Calculated properties

Bi3LiS5 in C2/m, No. 12
functional: r²SCAN
calculated density: 6.00 g/cm³
E_hull (compound itself excluded from the hull): -2 meV per atom
cohesive energy: 3.18 eV per atom

ZnCu2SiTe2S2 in Fmm2, No. 42
functional: r²SCAN
calculated density: 5.09 g/cm³
E_hull (compound itself excluded from the hull): 82 meV per atom
cohesive energy: 3.42 eV per atom